Relaxed structures from a DFT study of Gd on Sn's site in Zn2SnO4 (P4122)

They can include metastable forms and reference structures, such as a clean host or a free molecule. Learned potentials proposed many of the starting structures, and made any amorphous part.

A periodic cell (GdO64Sn15Zn32, charge +1), relaxed in r2SCAN with forces of up to 0.22 eV/Å left:
112
Lattice="6.133 6.133 -8.6148 6.133 -6.133 -8.6148 -6.133 6.133 -8.6148" pbc="T T T"
Zn 4.773 6.129 -23.696
O 6.042 4.546 -23.6
O 4.527 3.226 -21.627
O 4.563 6.099 -21.624
Zn 6.11 4.747 -21.525
O 7.688 3.204 -21.429
O 2.927 4.649 -19.569
Sn 7.553 3.061 -19.367
O 6.182 4.567 -19.424
O 6.134 1.584 -19.255
O 9.052 1.577 -19.294
O 2.94 7.733 -19.31
Zn 4.537 4.787 -18.445
O 7.682 2.899 -17.303
O 1.57 6.236 -17.294
O 1.565 9.048 -17.333
O 10.637 0.006 -17.165
Gd 3.069 0.996 -17.233
Zn 6.22 1.223 -17.208
Sn 9.2 1.43 -17.232
O 2.301 3.276 -17.247
O 3.821 3.279 -17.219
O 4.559 6.235 -17.169
Sn 3.065 7.606 -17.23
Zn 7.675 4.561 -16.153
Zn 1.49 10.595 -16.108
Zn 1.591 4.787 -16.019
O -0.006 1.585 -15.204
O 6.023 1.646 -15.229
O 9.345 1.578 -15.169
O 3.191 7.732 -15.151
Sn -1.422 3.063 -15.094
O 5.993 4.528 -15.105
Zn -1.387 6.129 -15.086
Zn 4.746 6.16 -15.053
O -0.06 7.69 -15.126
Sn -1.453 9.172 -15.071
O 3.187 -1.562 -14.99
O 6.101 -1.591 -14.967
Zn 4.83 -0.002 -14.989
O 3.244 1.547 -15.033
Sn 4.574 3.079 -15.03
O -0.052 4.569 -15.036
O 3.202 4.648 -14.895
Zn 1.564 1.566 -13.961
Zn 7.672 1.594 -14.042
Zn 1.55 7.705 -13.988
O 4.545 -2.923 -12.984
Sn 9.171 -1.385 -13.007
O -1.56 3.205 -13.033
O 4.558 3.224 -12.977
Zn 6.133 4.718 -12.972
O -1.553 6.065 -12.993
O 7.705 -2.909 -12.869
Sn 3.051 -1.438 -12.911
Zn 6.129 -1.417 -12.873
O 1.551 -0.068 -12.855
O 4.581 -0.086 -12.927
O 7.659 -0.026 -12.924
O 7.717 3.211 -12.863
Sn -3.054 4.697 -12.936
Zn 0.021 4.747 -12.936
O 4.604 6.107 -12.925
O 1.605 3.225 -12.835
Sn 3.092 4.749 -12.841
O 1.567 6.099 -12.837
Zn -1.553 1.573 -11.86
Zn -1.567 7.7 -11.89
Zn 4.579 1.561 -11.834
O 0.089 4.545 -10.863
O 6.164 4.544 -10.877
O -3.188 4.572 -10.856
Sn 7.689 -3.053 -10.816
O 2.923 -1.591 -10.836
Zn 1.383 -0.006 -10.761
Zn 7.517 0.028 -10.797
Sn 1.45 3.038 -10.775
Sn 7.571 3.079 -10.785
O 2.931 4.542 -10.811
Zn 1.357 6.129 -10.765
O -3.247 7.679 -10.816
O 6.268 -1.604 -10.745
O 0.057 1.556 -10.722
O 2.934 1.555 -10.684
O 6.204 1.569 -10.729
O 6.241 -4.487 -10.617
Zn 4.588 -1.571 -9.695
Zn -1.491 4.46 -9.738
Zn 4.59 4.529 -9.682
O 1.56 0.043 -8.665
O 1.57 2.896 -8.707
O -4.836 5.964 -8.735
O 1.629 6.139 -8.681
Zn 6.047 -4.909 -8.635
O 4.57 0.044 -8.568
Zn 0.009 1.382 -8.604
Sn 3.064 1.413 -8.615
Zn 6.121 1.385 -8.63
O 4.584 -3.233 -8.544
O -1.567 2.913 -8.513
O 4.561 2.897 -8.526
O -1.293 5.959 -8.494
Zn 1.538 4.528 -7.551
O -0.072 1.569 -6.504
O 3.197 1.556 -6.547
O 3.206 -1.591 -6.396
Sn -1.44 3.079 -6.446
O 3.198 4.543 -6.422
Zn 1.552 1.562 -5.397
O 1.548 -0.086 -4.306
Zn -1.54 1.593 -3.189
Zn 1.305 0 -2.241

A periodic cell (GdO64Sn15Zn32, charge +1), relaxed in HSE06 with forces of up to 0.19 eV/Å left:
112
Lattice="6.133 6.133 -8.6148 6.133 -6.133 -8.6148 -6.133 6.133 -8.6148" pbc="T T T"
Zn 4.803 6.148 -23.725
O 4.558 3.218 -21.659
Sn 3.085 4.709 -21.56
O 4.587 6.067 -21.625
Zn 6.145 4.743 -21.546
O 7.708 3.179 -21.418
Zn 4.582 7.673 -20.474
O 2.846 1.613 -19.454
O 2.941 4.532 -19.497
Sn 7.55 3.06 -19.375
O 6.211 4.57 -19.45
O 9.033 1.575 -19.279
O 2.942 7.706 -19.298
O 6.133 1.582 -19.247
Zn 4.616 4.627 -18.321
O 1.338 3.067 -17.413
O 7.758 2.97 -17.311
O 1.564 6.195 -17.304
O 1.584 8.998 -17.342
O 7.643 0.123 -17.248
O 10.747 0.125 -17.214
Sn 9.194 1.436 -17.229
Gd 3.047 1.733 -17.215
O 4.566 6.192 -17.159
Sn 3.066 7.534 -17.232
Zn 6.249 1.621 -17.133
O 4.775 3.053 -17.05
Zn 1.51 4.636 -16.138
Zn 1.601 10.475 -16.029
O 0.001 1.584 -15.219
O 9.364 1.575 -15.181
O 3.189 7.704 -15.165
O 5.978 -1.509 -15.084
O 6.043 1.532 -15.122
Sn -1.419 3.061 -15.087
Zn 4.744 6.131 -15.063
Zn -1.382 6.151 -15.079
O -0.066 7.723 -15.133
Sn -1.446 9.207 -15.1
O -0.057 10.692 -15.053
O 9.347 -1.562 -15.01
Zn 4.62 0.029 -14.976
O 3.287 1.61 -14.989
Sn 4.742 3.097 -14.965
O 3.188 4.528 -14.967
O -0.083 4.574 -15.009
O 6.092 4.591 -14.96
O 3.195 -1.644 -14.881
Zn 7.714 1.546 -14.005
Zn 1.549 7.673 -13.988
Zn 1.579 1.553 -13.946
O 4.566 -2.951 -12.988
Zn 6.141 -1.338 -12.979
O -1.577 3.179 -13.044
O -1.585 6.043 -12.988
O 4.537 6.07 -12.961
O 7.692 -2.879 -12.919
Sn 3.08 -1.472 -12.856
O 1.581 -0.092 -12.856
O 4.549 -0.081 -12.918
O 7.727 -0.062 -12.888
O 7.697 3.184 -12.86
O 4.575 3.256 -12.928
Zn -0.016 4.747 -12.914
Sn 3.046 4.707 -12.904
Zn 6.124 4.798 -12.867
O 1.573 3.217 -12.803
O 1.546 6.066 -12.84
Zn -1.585 7.687 -11.891
Zn 4.568 1.561 -11.825
Zn 4.549 7.678 -11.843
O -3.195 4.489 -10.967
Sn 7.525 -3.034 -10.881
O 6.172 -1.542 -10.892
O 2.913 -1.599 -10.826
Zn 1.377 0.016 -10.766
Zn 7.518 0 -10.786
Sn 7.579 3.055 -10.795
O 0.055 4.559 -10.795
O 2.917 4.572 -10.838
O 6.288 4.627 -10.761
O 6.222 -4.601 -10.728
O 0.065 1.589 -10.715
O 2.921 1.593 -10.67
O 6.209 1.579 -10.731
Sn 1.443 3.075 -10.747
Zn 1.332 6.147 -10.739
Zn -1.601 4.346 -9.816
Zn 4.584 -1.508 -9.707
Zn 4.603 4.596 -9.707
Zn 5.998 -4.506 -8.726
O 1.57 0.095 -8.664
O 1.583 2.949 -8.694
O 4.562 0.096 -8.569
Zn -0.003 1.391 -8.604
Zn 6.133 1.394 -8.629
Sn 3.066 1.461 -8.617
O -3.803 5.741 -8.646
O -2.324 5.75 -8.589
O 4.497 -3.16 -8.536
O -1.585 2.865 -8.506
O 4.549 2.95 -8.539
Zn 1.548 -1.509 -7.528
Zn 1.527 4.595 -7.526
O 3.21 1.593 -6.563
O -0.077 1.577 -6.502
O 3.217 -1.599 -6.406
Sn -1.448 3.053 -6.438
Zn 1.562 1.561 -5.408
Sn 3.052 -1.472 -4.378
O 1.583 -0.08 -4.313
Zn 1.518 0.03 -2.255

A periodic cell (GdO64Sn15Zn32, charge -1), relaxed in HSE06:
112
Lattice="6.133 6.133 -8.6148 6.133 -6.133 -8.6148 -6.133 6.133 -8.6148" pbc="T T T"
Zn 4.757 6.14 -23.702
O 6.038 4.551 -23.619
O 4.54 3.212 -21.638
O 4.556 6.068 -21.593
O 7.71 3.202 -21.45
Zn 6.124 4.752 -21.535
O 2.933 4.558 -19.479
O 6.192 1.579 -19.35
Sn 7.563 3.071 -19.39
O 6.206 4.57 -19.445
O 9.048 1.592 -19.295
O 2.941 7.72 -19.292
Zn 4.59 4.563 -18.287
O 1.449 2.994 -17.36
O 7.724 0.083 -17.287
O 7.733 2.945 -17.331
O 1.567 6.207 -17.286
O 1.579 9.034 -17.327
O 10.674 0.082 -17.179
Gd 3.066 1.296 -17.232
Zn 6.133 1.4 -17.219
Sn 9.2 1.456 -17.232
O 4.564 6.208 -17.179
Sn 3.065 7.559 -17.234
O 4.683 2.994 -17.106
Zn 1.541 4.562 -16.179
Zn 1.501 10.665 -16.158
Zn 7.681 4.578 -16.147
O 9.349 1.591 -15.169
O 3.193 7.72 -15.175
Zn 4.798 0.015 -15.051
O -0.06 1.578 -15.115
O 6.098 1.589 -15.099
Sn -1.431 3.069 -15.078
Sn 4.706 3.072 -15.072
Zn -1.39 6.132 -15.08
Zn 4.747 6.133 -15.078
O -0.085 7.712 -15.129
Sn -1.462 9.201 -15.076
O 3.18 -1.589 -14.994
O 9.325 -1.578 -14.986
O 3.274 1.588 -15
O -0.075 4.569 -15.02
O 3.199 4.557 -14.986
O 6.073 4.579 -15.003
Zn 1.584 1.563 -13.983
Zn 7.713 1.563 -13.991
Zn 1.547 7.688 -14.003
O 4.519 -2.935 -13.027
O 4.566 -0.088 -12.954
O -1.579 3.202 -13.017
O 4.571 3.234 -12.998
O -1.567 6.058 -12.985
O 4.549 6.074 -12.981
O 7.694 -2.898 -12.853
Sn 3.059 -1.438 -12.932
Zn 6.137 -1.387 -12.922
Sn 9.195 -1.435 -12.922
O 1.566 -0.075 -12.866
O 7.715 -0.059 -12.869
Sn -3.06 4.696 -12.919
Sn 3.07 4.698 -12.928
Zn 6.127 4.746 -12.928
Zn 0.008 4.752 -12.93
O 1.576 6.068 -12.873
O 1.591 3.212 -12.828
O 7.745 3.198 -12.823
Zn 4.591 1.566 -11.868
Zn -1.585 7.697 -11.867
Zn 4.551 7.696 -11.86
Zn -1.547 1.556 -11.849
O 2.926 -1.584 -10.868
O -3.182 4.544 -10.857
O 6.192 4.535 -10.857
O 2.94 4.555 -10.864
O -3.275 7.722 -10.851
O 6.167 -4.544 -10.752
Sn 7.559 -3.06 -10.78
O 6.192 -1.553 -10.849
Zn 1.389 -0.002 -10.77
Zn 7.518 0 -10.773
Sn 1.46 3.069 -10.775
Sn 7.584 3.071 -10.768
O 0.093 4.551 -10.847
Zn 1.375 6.14 -10.764
O 0.084 1.579 -10.722
O 2.94 1.588 -10.678
O 6.212 1.577 -10.727
Zn 4.585 -1.554 -9.705
Zn -1.503 4.531 -9.693
Zn 4.595 4.598 -9.695
O 1.575 0.077 -8.666
O 1.587 2.939 -8.713
O -4.766 6.052 -8.727
Zn 6.131 -4.732 -8.632
O 4.557 0.077 -8.569
Zn 0.001 1.385 -8.613
Sn 3.066 1.448 -8.618
Zn 6.132 1.385 -8.623
O 4.533 -3.188 -8.522
O -1.58 2.9 -8.523
O 4.546 2.939 -8.524
O -1.369 6.051 -8.509
Zn 1.537 4.599 -7.542
O 3.192 1.587 -6.558
O -0.08 1.578 -6.51
Sn -1.451 3.073 -6.467
O 3.206 -1.586 -6.368
O -0.06 4.537 -6.379
Zn 1.541 1.566 -5.368
O 1.565 -0.088 -4.282
Zn 1.333 0.015 -2.185

A periodic cell (GdO64Sn15Zn32, net moment 1 μB), relaxed in HSE06 with forces of up to 0.13 eV/Å left:
112
Lattice="6.133 6.133 -8.6148 6.133 -6.133 -8.6148 -6.133 6.133 -8.6148" pbc="T T T"
Zn 4.751 6.144 -23.704
O 4.532 3.209 -21.635
O 4.561 6.067 -21.601
O 7.705 3.205 -21.452
Zn 6.121 4.749 -21.532
O 2.936 4.547 -19.48
Sn 7.555 3.066 -19.393
O 6.204 4.567 -19.444
O 6.18 1.577 -19.348
O 9.041 1.591 -19.292
O 2.954 7.714 -19.289
Zn 4.595 4.558 -18.29
O 1.44 2.972 -17.363
O 7.71 0.079 -17.282
O 7.711 2.941 -17.33
O 1.568 6.198 -17.292
O 1.596 9.018 -17.327
O 10.672 0.108 -17.181
Gd 3.064 1.312 -17.221
Zn 6.126 1.391 -17.222
Sn 9.175 1.46 -17.225
O 4.576 6.192 -17.175
Sn 3.079 7.534 -17.229
O 4.637 2.968 -17.11
Zn 1.54 4.56 -16.175
Zn 1.501 10.565 -16.113
O -0.042 1.57 -15.158
O 9.345 1.595 -15.165
O 3.192 7.714 -15.173
Zn 4.798 0.016 -15.05
O 6.09 1.59 -15.1
Sn -1.426 3.062 -15.082
Sn 4.7 3.072 -15.067
Zn -1.383 6.131 -15.088
Zn 4.75 6.133 -15.074
O -0.082 7.717 -15.132
Sn -1.468 9.197 -15.07
O 9.327 -1.577 -14.988
O 3.26 1.594 -15.001
O -0.073 4.562 -15.02
O 3.202 4.551 -14.978
O 6.073 4.572 -15.015
O -0.098 10.685 -15.014
Zn 1.575 1.566 -13.969
Zn 7.707 1.565 -13.986
Zn 1.546 7.685 -13.997
O 4.511 -2.93 -13.032
O 4.562 -0.083 -12.959
O -1.575 3.192 -13.025
O 4.602 3.253 -12.98
Zn 6.141 4.734 -12.963
O -1.564 6.054 -12.989
O 4.573 6.066 -12.968
Sn 3.054 -1.435 -12.932
Zn 6.134 -1.384 -12.926
Sn 9.196 -1.427 -12.926
O 1.56 -0.076 -12.868
O 7.714 -0.054 -12.863
Sn -3.045 4.686 -12.928
Zn 0.018 4.749 -12.933
Sn 3.077 4.705 -12.919
O 1.582 6.067 -12.87
O 7.696 -2.898 -12.85
O 1.605 3.216 -12.822
O 7.728 3.218 -12.81
Zn 4.592 1.562 -11.863
Zn -1.58 7.69 -11.875
Zn 4.539 7.7 -11.864
Zn -1.531 1.547 -11.849
O 2.918 -1.588 -10.87
O -3.17 4.555 -10.861
O 2.954 4.553 -10.857
O 6.173 -4.537 -10.76
Sn 7.555 -3.038 -10.783
O 6.188 -1.54 -10.849
Zn 1.39 -0.003 -10.768
Zn 7.51 0.012 -10.775
Sn 1.467 3.067 -10.772
Sn 7.628 3.074 -10.76
O 0.101 4.549 -10.847
O 6.258 4.619 -10.755
Zn 1.372 6.142 -10.765
O -3.298 7.698 -10.839
O 0.091 1.579 -10.72
O 2.949 1.588 -10.679
O 6.221 1.62 -10.725
Zn 4.571 -1.541 -9.711
Zn -1.483 4.524 -9.687
Zn 4.553 4.608 -9.65
O -4.825 5.975 -8.791
Zn 6.068 -4.663 -8.68
O 1.58 0.078 -8.666
O 1.594 2.937 -8.713
O 4.563 0.083 -8.573
Zn 0.007 1.385 -8.613
Sn 3.069 1.446 -8.619
Zn 6.134 1.387 -8.623
O 4.518 -3.182 -8.527
O -1.581 2.892 -8.52
O 4.546 2.943 -8.519
O -1.402 6.057 -8.513
Zn 1.553 -1.552 -7.542
Zn 1.534 4.592 -7.538
O 3.191 1.583 -6.557
O -0.082 1.576 -6.508
Sn -1.456 3.069 -6.467
O 3.209 -1.591 -6.37
O -2.968 4.542 -6.387
O -0.07 4.541 -6.382
Zn 1.541 1.577 -5.383
O 1.566 -0.093 -4.29
Zn 1.387 0.07 -2.276

A periodic cell (GdO64Sn15Zn32, net moment 1 μB), relaxed in HSE06 with forces of up to 0.21 eV/Å left:
112
Lattice="6.133 6.133 -8.6148 6.133 -6.133 -8.6148 -6.133 6.133 -8.6148" pbc="T T T"
Zn 4.756 6.141 -23.709
O 4.531 3.21 -21.632
O 4.56 6.072 -21.599
O 7.707 3.203 -21.452
Zn 6.119 4.75 -21.526
O 2.937 4.55 -19.481
Sn 7.554 3.066 -19.393
O 6.203 4.567 -19.442
O 6.18 1.574 -19.348
O 9.041 1.591 -19.29
O 2.949 7.727 -19.288
Zn 4.594 4.561 -18.29
O 1.438 2.968 -17.367
O 7.713 0.075 -17.285
O 7.711 2.936 -17.329
O 1.569 6.196 -17.294
O 1.595 9.017 -17.319
O 10.673 0.106 -17.181
Gd 3.074 1.308 -17.234
Zn 6.135 1.394 -17.213
Sn 9.177 1.455 -17.223
O 4.576 6.194 -17.175
Sn 3.079 7.533 -17.231
O 4.641 2.97 -17.114
Zn 1.542 4.556 -16.178
Zn 1.506 10.529 -16.072
O -0.041 1.569 -15.158
O 9.347 1.595 -15.163
O 3.195 7.715 -15.173
O 6.092 1.592 -15.1
Sn -1.426 3.06 -15.081
Sn 4.699 3.07 -15.068
Zn -1.378 6.129 -15.089
Zn 4.756 6.131 -15.075
O -0.079 7.716 -15.13
Sn -1.472 9.194 -15.072
O 9.326 -1.577 -14.988
Zn 4.799 0.019 -15.039
O 3.265 1.58 -15.008
O 3.201 4.548 -14.982
O -0.071 4.56 -15.022
O 6.071 4.57 -15.022
O -0.103 10.679 -15
Zn 1.577 1.563 -13.97
Zn 7.708 1.572 -13.984
Zn 1.548 7.68 -13.997
O 4.515 -2.931 -13.026
O 4.564 -0.083 -12.957
O -1.576 3.195 -13.021
O 4.598 3.247 -12.982
Zn 6.14 4.731 -12.954
O -1.562 6.054 -12.991
O 4.574 6.063 -12.968
O 7.696 -2.892 -12.853
Sn 3.058 -1.435 -12.925
Zn 6.135 -1.385 -12.923
Sn 9.195 -1.422 -12.93
O 1.562 -0.077 -12.865
O 7.712 -0.051 -12.864
Sn -3.048 4.689 -12.927
Zn 0.02 4.748 -12.933
Sn 3.079 4.7 -12.922
O 1.585 6.066 -12.868
O 1.603 3.212 -12.825
O 7.727 3.222 -12.809
Zn 4.593 1.567 -11.861
Zn -1.581 7.69 -11.876
Zn 4.536 7.698 -11.863
Zn -1.536 1.55 -11.845
O 2.918 -1.589 -10.866
O 2.953 4.55 -10.86
O -3.171 4.571 -10.857
O 6.171 -4.534 -10.758
Sn 7.554 -3.032 -10.787
O 6.187 -1.537 -10.848
Zn 1.386 -0.003 -10.765
Zn 7.508 0.021 -10.778
Sn 1.467 3.065 -10.773
Sn 7.619 3.09 -10.754
O 0.099 4.548 -10.849
Zn 1.37 6.139 -10.764
O -3.303 7.694 -10.847
O 0.089 1.578 -10.719
O 2.947 1.586 -10.678
O 6.22 1.623 -10.723
O 6.267 4.631 -10.748
Zn 4.571 -1.539 -9.709
Zn -1.483 4.52 -9.688
Zn 4.569 4.61 -9.661
Zn 6.056 -4.64 -8.685
O 1.583 0.077 -8.666
O 1.59 2.935 -8.712
O -4.835 5.957 -8.726
O 4.564 0.082 -8.571
Zn 0.009 1.384 -8.613
Sn 3.072 1.449 -8.618
Zn 6.134 1.385 -8.622
O 4.514 -3.178 -8.528
O -1.583 2.893 -8.519
O 4.551 2.944 -8.521
O -1.389 6.051 -8.504
Zn 1.555 -1.552 -7.54
Zn 1.536 4.591 -7.54
O 3.194 1.581 -6.558
O -0.081 1.578 -6.51
Sn -1.451 3.069 -6.462
O 3.211 -1.595 -6.369
O -2.963 4.541 -6.379
O -0.069 4.542 -6.381
Zn 1.545 1.586 -5.392
O 1.568 -0.089 -4.32
Zn 1.372 0.087 -2.324

A periodic cell (GdO64Sn15Zn32, charge +1), relaxed in DD-RSH-CAM:
112
Lattice="6.133 6.133 -8.6148 6.133 -6.133 -8.6148 -6.133 6.133 -8.6148" pbc="T T T"
Zn 4.792 6.147 -23.725
O 4.551 3.219 -21.667
O 4.581 6.052 -21.622
Zn 6.144 4.735 -21.545
O 7.715 3.181 -21.411
Zn 4.59 7.666 -20.475
O 2.84 1.615 -19.465
O 2.938 4.526 -19.512
Sn 7.563 3.066 -19.379
O 6.23 4.567 -19.448
O 6.157 1.595 -19.251
O 9.032 1.586 -19.268
O 2.943 7.713 -19.287
Zn 4.627 4.636 -18.322
O 1.337 3.069 -17.422
O 1.59 8.994 -17.35
O 7.769 2.978 -17.323
O 1.57 6.21 -17.302
O 7.657 0.141 -17.247
O 10.735 0.142 -17.215
Sn 9.195 1.448 -17.229
Gd 3.052 1.729 -17.22
O 4.56 6.208 -17.161
Sn 3.066 7.54 -17.232
Zn 6.27 1.645 -17.129
O 4.781 3.058 -17.041
Zn 1.5 4.643 -16.138
Zn 1.605 10.468 -16.026
O -0.025 1.597 -15.214
O 9.364 1.587 -15.192
O 3.187 7.712 -15.176
O 5.968 -1.523 -15.074
O 6.03 1.541 -15.122
Sn -1.432 3.067 -15.083
Zn 4.735 6.133 -15.063
Zn -1.395 6.152 -15.08
O -0.085 7.73 -15.132
Sn -1.452 9.213 -15.096
O -0.069 10.685 -15.053
O 9.348 -1.568 -15.003
Zn 4.619 0.025 -14.953
O 3.292 1.613 -14.985
Sn 4.734 3.096 -14.969
O 3.192 4.523 -14.951
O -0.102 4.57 -15.012
O 6.074 4.584 -14.963
O 3.198 -1.653 -14.87
Zn 7.71 1.539 -14.002
Zn 1.541 7.666 -13.987
Zn 1.572 1.549 -13.943
O -1.584 3.181 -13.052
O 4.555 -2.953 -12.999
Zn 6.14 -1.356 -12.969
Sn 9.22 -1.432 -12.951
O -1.591 6.028 -12.989
O 4.531 6.053 -12.96
O 7.701 -2.881 -12.905
Sn 3.076 -1.481 -12.856
O 1.587 -0.107 -12.856
O 4.544 -0.1 -12.911
O 7.732 -0.08 -12.889
O 4.565 3.254 -12.942
Zn -0.015 4.738 -12.915
Sn 3.043 4.7 -12.898
Zn 6.124 4.779 -12.877
O 1.58 3.219 -12.794
O 7.707 3.182 -12.848
O 1.551 6.051 -12.841
Zn -1.577 7.683 -11.896
Zn 4.573 1.557 -11.821
Zn 4.553 7.671 -11.846
O -3.199 4.48 -10.977
Sn 7.531 -3.035 -10.878
O 6.189 -1.549 -10.887
O 2.916 -1.603 -10.839
Zn 1.39 0.017 -10.766
Zn 7.528 0.001 -10.786
Sn 1.449 3.079 -10.75
Sn 7.587 3.053 -10.792
O 0.067 4.552 -10.795
O 2.916 4.565 -10.845
O 6.297 4.612 -10.771
O 6.234 -4.592 -10.728
O 0.083 1.596 -10.715
O 2.919 1.605 -10.659
O 6.224 1.585 -10.732
Zn 1.342 6.146 -10.738
Zn -1.606 4.338 -9.82
Zn 4.586 -1.496 -9.708
Zn 4.609 4.603 -9.706
Zn 5.981 -4.483 -8.728
O 1.576 0.115 -8.662
O 1.589 2.951 -8.706
O 4.555 0.116 -8.571
Zn -0.003 1.402 -8.604
Zn 6.134 1.404 -8.629
Sn 3.066 1.472 -8.617
O -3.794 5.727 -8.649
O -2.334 5.734 -8.585
O 4.488 -3.153 -8.524
O -1.592 2.861 -8.497
O 4.542 2.951 -8.526
Zn 1.546 -1.498 -7.526
Zn 1.522 4.603 -7.527
O 3.212 1.604 -6.574
O -0.093 1.584 -6.502
O 3.214 -1.603 -6.394
Sn -1.456 3.052 -6.44
Zn 1.558 1.558 -5.412
Sn 3.055 -1.481 -4.377
O 1.587 -0.099 -4.32
Zn 1.517 0.026 -2.277

A periodic cell (GdO64Sn15Zn32, charge -1), relaxed in DD-RSH-CAM:
112
Lattice="6.133 6.133 -8.6148 6.133 -6.133 -8.6148 -6.133 6.133 -8.6148" pbc="T T T"
Zn 4.747 6.14 -23.702
O 4.532 3.212 -21.65
O 4.551 6.049 -21.592
Zn 6.125 4.74 -21.536
O 7.718 3.201 -21.439
O 2.853 1.596 -19.467
O 2.932 4.548 -19.491
O 6.208 1.585 -19.35
Sn 7.571 3.071 -19.39
O 6.223 4.564 -19.445
O 9.047 1.599 -19.285
O 2.941 7.728 -19.281
Zn 4.598 4.571 -18.286
O 1.443 3.002 -17.376
O 7.732 0.1 -17.286
O 7.742 2.944 -17.342
O 1.574 6.225 -17.285
O 1.586 9.035 -17.338
O 10.666 0.099 -17.18
Gd 3.066 1.315 -17.232
Zn 6.141 1.411 -17.214
Sn 9.2 1.465 -17.231
O 4.557 6.226 -17.18
Sn 3.065 7.569 -17.235
O 4.764 -0.065 -17.123
O 4.689 3.002 -17.09
Zn 1.533 4.57 -16.179
Zn 1.493 10.671 -16.161
Zn 7.675 4.583 -16.146
O 9.35 1.598 -15.179
O 3.192 7.728 -15.186
O -0.075 1.585 -15.115
O 6.087 1.594 -15.093
Sn -1.44 3.069 -15.078
Sn 4.704 3.072 -15.065
Zn -1.402 6.131 -15.08
Zn 4.736 6.132 -15.077
O -0.102 7.717 -15.128
Sn -1.471 9.202 -15.076
O 3.18 -1.597 -14.983
O 9.325 -1.586 -14.976
Zn 4.793 0.014 -15.048
O 3.279 1.595 -14.999
O 3.2 4.547 -14.975
O -0.092 4.563 -15.021
O 6.058 4.575 -15
O -0.111 10.677 -15.006
Zn 1.58 1.558 -13.98
Zn 7.711 1.557 -13.988
Zn 1.542 7.682 -14.002
O 4.511 -2.935 -13.038
O 4.56 -0.106 -12.952
O -1.587 3.202 -13.028
O 4.565 3.237 -13.005
O -1.573 6.04 -12.985
O 4.542 6.057 -12.98
Sn 3.059 -1.447 -12.932
Zn 6.137 -1.397 -12.924
Sn 9.195 -1.446 -12.923
O 1.572 -0.093 -12.866
O 7.722 -0.076 -12.87
Sn -3.061 4.687 -12.919
Zn 0.007 4.74 -12.929
Sn 3.07 4.688 -12.927
Zn 6.127 4.736 -12.927
O 1.581 6.05 -12.874
O 7.699 -2.896 -12.846
O 1.599 3.212 -12.816
O 7.754 3.198 -12.811
Zn 4.597 1.56 -11.868
Zn -1.581 7.691 -11.871
Zn 4.553 7.69 -11.862
Zn -1.542 1.549 -11.849
O 2.926 -1.593 -10.879
O 6.207 -1.557 -10.852
O -3.182 4.535 -10.868
O 2.94 4.547 -10.875
O 6.208 4.528 -10.856
O 6.178 -4.539 -10.758
Sn 7.561 -3.06 -10.787
Zn 1.401 -0.002 -10.771
Zn 7.529 -0.001 -10.773
Sn 1.469 3.069 -10.775
Sn 7.593 3.071 -10.768
O 0.109 4.544 -10.844
Zn 1.385 6.14 -10.764
O 0.101 1.585 -10.723
O 2.94 1.595 -10.667
O 6.229 1.582 -10.728
Zn 4.591 -1.549 -9.705
Zn -1.494 4.537 -9.69
Zn 4.6 4.603 -9.695
O 1.581 0.094 -8.665
O 1.595 2.938 -8.724
O -4.765 6.068 -8.728
Zn 6.123 -4.721 -8.637
O 4.551 0.095 -8.57
Zn 0 1.396 -8.613
Zn 6.133 1.396 -8.623
Sn 3.066 1.456 -8.618
O 4.524 -3.188 -8.511
O -1.588 2.901 -8.512
O 4.538 2.938 -8.513
Zn 1.532 4.604 -7.542
O 3.192 1.594 -6.568
O -0.098 1.583 -6.508
Sn -1.46 3.073 -6.466
O 3.206 -1.594 -6.357
O -0.076 4.529 -6.38
Zn 1.535 1.56 -5.368
O 1.571 -0.106 -4.284
Zn 1.339 0.013 -2.188
